Relaxed structures from a DFT study of SiMe2(NMe2)2 adsorbed on bare In0.5Ga0.5As(110)

They can include metastable forms and reference structures, such as a clean host or a free molecule. Learned potentials proposed many of the starting structures, and made any amorphous part.

A slab (As30C6Ga15H18In15N2Si), relaxed in r2SCAN+rVV10 with the first 24 atoms held:
87
Lattice="10.1604 0 0 -0.0606 14.3474 0 0 0 30" pbc="T T F"
As 9.29 2.441 5
As 2.495 7.223 5.001
As 5.863 12.005 5.002
As 2.868 0.101 5.187
As 6.235 4.884 5.186
As 9.6 9.665 5.185
In 0.324 0.246 5.726
In 3.692 5.027 5.726
In 7.057 9.808 5.729
Ga 7.025 2.679 5.833
Ga 0.23 7.46 5.834
Ga 3.598 12.243 5.835
As 5.894 1.146 7.337
In 0.028 3.471 7.277
As 9.26 5.927 7.338
In 3.393 8.253 7.279
As 2.467 10.711 7.339
In 6.761 13.036 7.279
Ga 3.418 1.101 7.382
Ga 6.785 5.884 7.382
Ga -0.008 10.668 7.379
As 2.648 3.445 7.492
As 6.013 8.226 7.495
As 9.381 13.01 7.493
As 5.931 4.75 9.428
As 9.284 9.582 9.444
As 2.49 14.32 9.427
As 9.475 2.247 9.51
In 6.855 2.291 9.489
Ga 3.45 4.686 9.476
As 2.67 7.045 9.523
In 0.047 7.13 9.463
Ga 6.803 9.483 9.476
In 3.426 11.872 9.487
Ga 0.002 14.225 9.54
As 6.055 11.85 9.55
As 5.881 8.28 11.444
Ga 0.085 3.461 11.519
As 2.545 3.514 11.454
As 6.083 1.014 11.646
As 9.436 5.795 11.569
Ga 3.419 8.223 11.577
As 2.601 10.555 11.606
Ga 6.844 13.019 11.617
As 9.31 13.163 11.634
In 3.451 1.057 11.658
In 6.813 5.839 11.674
In -0.021 10.668 11.715
Ga 7.147 2.638 13.104
Ga 0.326 7.334 13.096
Ga 3.663 12.127 13.094
In 3.66 5.032 13.225
In 7.02 9.766 13.213
In 0.261 0.285 13.606
As 9.49 2.729 13.707
As 2.658 7.369 13.775
As 5.987 12.086 13.759
As 9.482 9.359 13.947
As 2.78 14.212 13.914
As 6.129 4.664 13.961
H 8.823 12.166 14.758
H 7.583 14.27 14.758
H 0.281 12.082 15.467
C 9.433 12.467 15.612
C 8.128 0.11 15.719
H 1.705 2.96 15.656
N 9.455 13.942 15.709
H 8.134 1.185 15.905
H 2.546 1.55 16.313
H 8.997 12.002 16.505
H 2.35 13.493 16.531
H 7.468 13.958 16.486
C 1.864 2.362 16.566
H 9.632 3.576 16.629
N 0.606 1.854 17.083
Si 0.233 0.194 17.193
H 2.352 3.006 17.308
C 1.699 13.508 17.407
C 9.872 2.928 17.48
H 1.434 12.477 17.648
H 8.937 2.535 17.88
H 2.276 13.906 18.246
H 0.176 3.548 18.258
H 8.331 0.503 18.609
C 9.176 14.245 18.628
H 8.868 13.197 18.669
H 9.764 0.119 19.559

A slab (As30C6Ga15H18In15N2Si), relaxed in r2SCAN+rVV10 with the first 24 atoms held:
87
Lattice="10.1604 0 0 -0.0606 14.3474 0 0 0 30" pbc="T T F"
As 9.29 2.441 5
As 2.495 7.223 5.001
As 5.863 12.005 5.002
As 2.868 0.101 5.187
As 6.235 4.884 5.186
As 9.6 9.665 5.185
In 0.324 0.246 5.726
In 3.692 5.027 5.726
In 7.057 9.808 5.729
Ga 7.025 2.679 5.833
Ga 0.23 7.46 5.834
Ga 3.598 12.243 5.835
As 5.894 1.146 7.337
In 0.028 3.471 7.277
As 9.26 5.927 7.338
In 3.393 8.253 7.279
As 2.467 10.711 7.339
In 6.761 13.036 7.279
Ga 3.418 1.101 7.382
Ga 6.785 5.884 7.382
Ga -0.008 10.668 7.379
As 2.648 3.445 7.492
As 6.013 8.226 7.495
As 9.381 13.01 7.493
As 5.937 4.726 9.406
As 9.277 9.558 9.429
As 2.574 0 9.462
As 9.46 2.262 9.518
Ga 3.463 4.678 9.476
As 2.672 7.034 9.52
In 0.049 7.106 9.473
Ga 6.793 9.499 9.475
In 3.412 11.886 9.476
As 6.032 11.868 9.548
Ga 0.018 14.252 9.49
In 6.83 2.254 9.558
As 5.888 8.276 11.422
Ga 0.105 3.472 11.525
As 2.569 3.506 11.457
As 9.223 13.08 11.474
In 6.813 5.827 11.626
As 9.44 5.802 11.604
Ga 3.427 8.218 11.564
As 2.603 10.544 11.582
Ga 6.75 13.064 11.627
In 3.521 1.057 11.726
In -0.015 10.629 11.691
As 6.154 1.101 11.826
Ga 0.326 7.373 13.119
Ga 3.648 12.09 13.102
In 0.302 0.283 13.162
In 3.662 5.047 13.223
In 7.017 9.746 13.206
Ga 7.199 2.591 13.632
As 9.649 2.671 13.729
As 2.666 7.387 13.772
As 5.975 12.054 13.766
As 6.143 4.792 13.932
As 2.652 14.13 13.933
As 9.481 9.413 13.964
H 7.608 14.276 14.623
H 5.309 0.488 14.702
H 4.785 2.069 15.296
C 5.433 1.217 15.5
N 6.849 1.654 15.55
C 7.708 0.443 15.586
H 9.39 4.977 15.71
H 8.74 0.728 15.801
H 7.297 14.088 16.345
H 5.122 0.74 16.435
H 7.784 5.309 16.365
H 0.472 2.975 16.56
H 5.535 4.476 16.562
C 8.759 4.888 16.605
N 8.644 3.501 17.025
Si 7.174 2.643 17.077
C 9.931 2.945 17.403
C 5.732 3.775 17.372
H 9.214 5.489 17.402
H 4.822 3.199 17.552
H 9.837 1.908 17.724
H 0.208 3.517 18.232
H 5.941 4.353 18.277
H 8.083 0.717 18.44
H 6.326 0.782 18.49
C 7.23 1.395 18.466
H 7.275 1.945 19.409

A slab (As30C6Ga15H18In15N2Si), relaxed in r2SCAN+rVV10 with the first 24 atoms held:
87
Lattice="10.1604 0 0 -0.0606 14.3474 0 0 0 30" pbc="T T F"
As 9.29 2.441 5
As 2.495 7.223 5.001
As 5.863 12.005 5.002
As 2.868 0.101 5.187
As 6.235 4.884 5.186
As 9.6 9.665 5.185
In 0.324 0.246 5.726
In 3.692 5.027 5.726
In 7.057 9.808 5.729
Ga 7.025 2.679 5.833
Ga 0.23 7.46 5.834
Ga 3.598 12.243 5.835
As 5.894 1.146 7.337
In 0.028 3.471 7.277
As 9.26 5.927 7.338
In 3.393 8.253 7.279
As 2.467 10.711 7.339
In 6.761 13.036 7.279
Ga 3.418 1.101 7.382
Ga 6.785 5.884 7.382
Ga -0.008 10.668 7.379
As 2.648 3.445 7.492
As 6.013 8.226 7.495
As 9.381 13.01 7.493
As 5.929 4.752 9.428
As 9.285 9.578 9.443
As 2.492 14.322 9.428
As 9.476 2.246 9.513
In 6.855 2.293 9.488
Ga 3.448 4.688 9.477
As 2.67 7.049 9.525
In 0.048 7.125 9.463
Ga 6.803 9.483 9.476
In 3.425 11.872 9.488
Ga 0.005 14.225 9.535
As 6.054 11.85 9.55
As 5.88 8.283 11.444
Ga 0.083 3.453 11.53
As 2.544 3.515 11.455
As 6.085 1.018 11.646
As 9.434 5.785 11.566
Ga 3.418 8.23 11.579
As 2.607 10.566 11.616
Ga 6.842 13.023 11.614
As 9.308 13.152 11.617
In 3.453 1.06 11.66
In 6.812 5.841 11.674
In -0.018 10.659 11.713
Ga 7.147 2.635 13.112
Ga 0.325 7.324 13.091
Ga 3.668 12.146 13.102
In 3.664 5.034 13.222
In 7.016 9.77 13.215
In 0.259 0.262 13.583
As 9.49 2.71 13.721
As 2.657 7.368 13.772
As 5.994 12.098 13.762
As 9.478 9.345 13.94
As 2.779 14.23 13.924
As 6.132 4.667 13.959
H 8.735 12.193 14.665
H 7.591 14.305 14.903
H 0.213 11.969 15.296
C 9.397 12.404 15.507
N 9.514 13.866 15.688
C 8.22 0.1 15.826
H 8.289 1.169 16.035
H 1.849 1.666 16.169
H 8.972 11.912 16.39
H 2.32 13.019 16.449
H 0.303 2.391 16.587
H 7.607 13.959 16.636
C 1.056 1.674 16.921
Si 0.34 14.303 17.162
C 1.686 13.037 17.338
H 1.321 12.024 17.508
H 1.486 2.038 17.857
H 2.315 13.314 18.188
H 9.145 1.989 18.541
N 9.502 14.275 18.559
H 7.723 0.964 18.786
H 9.681 12.204 18.878
C 8.794 1.072 19.011
H 8.017 12.809 18.957
C 9.065 13.046 19.193
H 8.891 1.192 20.097
H 9.144 13.128 20.284

A slab (As30C6Ga15H18In15N2Si), relaxed in r2SCAN+rVV10 with the first 24 atoms held:
87
Lattice="10.1604 0 0 -0.0606 14.3474 0 0 0 30" pbc="T T F"
As 9.29 2.441 5
As 2.495 7.223 5.001
As 5.863 12.005 5.002
As 2.868 0.101 5.187
As 6.235 4.884 5.186
As 9.6 9.665 5.185
In 0.324 0.246 5.726
In 3.692 5.027 5.726
In 7.057 9.808 5.729
Ga 7.025 2.679 5.833
Ga 0.23 7.46 5.834
Ga 3.598 12.243 5.835
As 5.894 1.146 7.337
In 0.028 3.471 7.277
As 9.26 5.927 7.338
In 3.393 8.253 7.279
As 2.467 10.711 7.339
In 6.761 13.036 7.279
Ga 3.418 1.101 7.382
Ga 6.785 5.884 7.382
Ga -0.008 10.668 7.379
As 2.648 3.445 7.492
As 6.013 8.226 7.495
As 9.381 13.01 7.493
As 5.929 4.753 9.428
As 9.285 9.577 9.443
As 2.492 14.321 9.425
As 9.477 2.247 9.515
In 6.856 2.294 9.488
Ga 3.447 4.689 9.476
In 0.048 7.124 9.464
As 2.67 7.05 9.525
Ga 6.803 9.484 9.477
In 3.425 11.872 9.488
Ga 0.004 14.225 9.534
As 6.053 11.85 9.552
As 5.879 8.286 11.445
Ga 0.084 3.45 11.535
As 2.545 3.516 11.454
As 6.087 1.02 11.647
As 9.433 5.782 11.566
Ga 3.417 8.232 11.58
As 2.607 10.568 11.619
Ga 6.841 13.024 11.616
As 9.307 13.152 11.616
In 3.453 1.059 11.654
In 6.811 5.843 11.674
In -0.018 10.658 11.714
Ga 7.151 2.636 13.115
Ga 0.324 7.32 13.09
Ga 3.665 12.152 13.105
In 3.665 5.035 13.22
In 7.013 9.772 13.218
In 0.269 0.264 13.574
As 9.494 2.709 13.731
As 2.655 7.368 13.772
As 5.991 12.1 13.768
As 9.476 9.34 13.939
As 2.778 14.238 13.916
As 6.133 4.668 13.96
H 8.808 12.2 14.571
H 7.632 14.315 14.87
H 0.239 11.948 15.311
C 9.413 12.386 15.461
N 9.533 13.841 15.682
C 8.239 0.076 15.81
H 8.306 1.137 16.053
H 1.722 1.778 16.181
H 8.917 11.88 16.299
H 3.685 12.917 16.624
H 7.599 13.909 16.583
H 0.183 2.313 16.842
H 3.281 0.227 16.979
C 1.022 1.634 17.007
H 1.971 11.077 17.017
Si 0.382 14.227 17.151
N 1.702 13.154 17.31
C 3.1 13.545 17.307
C 1.534 11.777 17.74
H 1.52 1.939 17.931
H 0.481 11.521 17.853
H 3.532 13.442 18.313
H 8.69 0.455 18.647
H 8.868 13.059 18.622
C 9.389 14.02 18.611
H 2.025 11.607 18.707
H 9.975 14.083 19.531
